Q: What does AM05 give for a neutral Zr vacancy in MgZrRhIn in F-43m (32-atom cell, from the pure elements) (remark: doubtful: it includes the strain energy of another functional's geometry)?
A: The defect formation energy is 0.53 eV.

Task: estimate the GGA-PBEsol result for V_In[0] in cubic Co4 In1 Mn1 in #216 (24-atom cell, from the pure elements).
Answer: defect formation energy 2.81 eV

Task: estimate the r²SCAN result for V_Au[0] (site 1 of 2) in hexagonal Ag1 Au6 Mg1 in #187 (24-atom cell, from the pure elements) (remark: doubtful).
Answer: defect formation energy 0.57 eV

Q: What does GGA-PBEsol give for In_As[0] (site 4 of 8) in monoclinic Al1 As4 In3 in #8 (48-atom cell, from the pure elements) (remark: doubtful: it relaxed to a cell whose proportions differ from the given one's by over 8%)?
A: The defect formation energy is 2.05 eV.

Q: What does r²SCAN give for a neutral Mo-on-W antisite in NbW2Mo5 in I4/mmm (32-atom cell, from the pure elements)?
A: The defect formation energy is 0.03 eV.

Q: What does MACE-MPA-0 (machine-learned potential) give for S_i[0] in trigonal C1 Cu1 Nb2 S2 in #156 (24-atom cell, from the pure elements)?
A: The defect formation energy is 2.41 eV.

Task: estimate the BEEF-vdW result for a neutral Cu interstitial in CuGa4Al in I4/mcm (24-atom cell, from the pure elements) (remark: doubtful: it includes the strain energy of another functional's geometry).
Answer: defect formation energy 0.86 eV

Task: estimate the vdW-DF-cx result for V_Ir[0] (site 2 of 3) in tetragonal Ca2 Ga3 Ir4 Zn1 in #115 (40-atom cell, from the pure elements) (remark: doubtful: it includes the strain energy of another functional's geometry).
Answer: defect formation energy 1.10 eV

Q: What does HSE06 give for V_As[0] (site 6 of 6) in monoclinic Al3 As6 Ga5 Sb2 in #6 (32-atom cell, from the pure elements) (remark: doubtful: it includes the strain energy of another functional's geometry)?
A: The defect formation energy is 3.75 eV.

Task: estimate the r²SCAN result for V_La[0] in cubic La1 Pd7 in #225 (32-atom cell, Pd-rich).
Answer: defect formation energy 1.37 eV

Q: What does GGA-PBEsol give for Zr_Hf[0] in tetragonal Hf1 Zn3 Zr2 in #123 (24-atom cell, from the pure elements)?
A: The defect formation energy is -0.16 eV.

Q: What does optB86b-vdW give for a neutral Zr vacancy in ZrRh2Cu in Fm-3m (32-atom cell, from the pure elements) (remark: doubtful: it includes the strain energy of another functional's geometry)?
A: The defect formation energy is 4.35 eV.

Task: estimate the r2SCAN+SOC result for a neutral Al vacancy (next to 1 N) in Al3N2As in P63mc (48-atom cell, from the pure elements).
Answer: defect formation energy -1.32 eV

Task: estimate the r2SCAN-L result for a neutral Ar interstitial in Mg14AlSn in Amm2 (32-atom cell, from the pure elements) (remark: doubtful: it includes the strain energy of another functional's geometry).
Answer: defect formation energy 4.36 eV

Q: What does r²SCAN give for V_C[0] (next to 6 Nb) in rhombohedral C4 Nb2 Ti1 W1 in #160 (32-atom cell, from the pure elements)?
A: The defect formation energy is 0.46 eV.

Q: What does optB88-vdW give for V_As[0] (site 1 of 2) in monoclinic As2 Cd1 Hg4 I4 in #4 (44-atom cell, from the pure elements) (remark: doubtful: it includes the strain energy of another functional's geometry)?
A: The defect formation energy is 0.69 eV.

Q: What does PET-OMAD-S (machine-learned potential) give for V_Zr[0] (6-fold site) in rhombohedral C2 Zr3 in #166 (35-atom cell, C-rich)?
A: The defect formation energy is 5.88 eV.

Q: What does GGA-PBEsol give for V_Sr[0] (20-fold site) in monoclinic Pd2 Sr1 Zn1 in #12 (36-atom cell, from the pure elements)?
A: The defect formation energy is 2.13 eV.

Q: What does LDA give for V_Pt[0] (next to 6 Se) in monoclinic Pt2 Se3 in #12 (30-atom cell, Se-rich) (remark: doubtful: it includes the strain energy of another functional's geometry)?
A: The defect formation energy is 2.23 eV.

Q: What does MACE-MPA-0 (machine-learned potential) give for C_i[0] in monoclinic Al3 C3 Hf4 Nb2 in #15 (24-atom cell, from the pure elements) (remark: doubtful: the cell, or its vacuum, may be too small for this result)?
A: The defect formation energy is 0.72 eV.

Task: estimate the SevenNet-0 (machine-learned potential) result for F_i[0] in orthorhombic Ga1 In2 N5 Sc2 in #71 (30-atom cell, from the pure elements).
Answer: defect formation energy -0.52 eV

Q: What does HSE06 give for a neutral Te vacancy (site 3 of 6) in Sc2Te3 in P-1 (40-atom cell, Sc-rich) (remark: doubtful: it includes the strain energy of another functional's geometry)?
A: The defect formation energy is 1.26 eV.

Q: What does r2SCAN+rVV10 give for a neutral Si interstitial in Ge10SiC in Cm (36-atom cell, from the pure elements) (remark: doubtful: it includes the strain energy of another functional's geometry)?
A: The defect formation energy is 0.86 eV.

Task: estimate the GGA-PBEsol result for Al_Y[0] in tetragonal Al1 Ni4 Si3 Y2 in #115 (30-atom cell, from the pure elements).
Answer: defect formation energy 3.14 eV

Q: What does r2SCAN+rVV10 give for Ga_Cu[0] in tetragonal Cu1 Ga2 Sc2 in #127 (30-atom cell, from the pure elements)?
A: The defect formation energy is -0.83 eV.

Task: estimate the GGA-PBEsol result for V_Be[0] (10-fold site) in tetragonal Be12 Nb1 in #139 (52-atom cell, Nb-rich).
Answer: defect formation energy 1.71 eV

Task: estimate the HSE06 result for Mo_W[0] (next to 6 Se) in orthorhombic Mo1 Se6 Te2 W3 in #44 (24-atom cell, from the pure elements) (remark: doubtful: it includes the strain energy of another functional's geometry).
Answer: defect formation energy -0.38 eV

Q: What does r²SCAN give for Nb_Hf[0] in tetragonal C3 Hf2 Nb1 in #139 (30-atom cell, from the pure elements)?
A: The defect formation energy is 0.93 eV.

Q: What does GGA-PBEsol give for a neutral Cd vacancy in ZrCd in P4/nmm (36-atom cell, Cd-rich)?
A: The defect formation energy is 1.40 eV.

Task: estimate the GGA-PBEsol result for V_Si[0] (next to 1 Pd, 6 Ru and 2 Zr) in orthorhombic Pd1 Ru3 Si3 Zr2 in #38 (36-atom cell, from the pure elements).
Answer: defect formation energy 2.46 eV

Task: estimate the r2SCAN+SOC result for La_Mg[0] (14-fold site) in tetragonal Ag1 La4 Mg3 in #123 (32-atom cell, from the pure elements) (remark: doubtful: it includes the strain energy of another functional's geometry).
Answer: defect formation energy 0.58 eV

Task: estimate the r²SCAN result for V_Al[0] (site 2 of 4) in monoclinic Al4 As3 Ga2 P3 in #6 (24-atom cell, from the pure elements).
Answer: defect formation energy 4.52 eV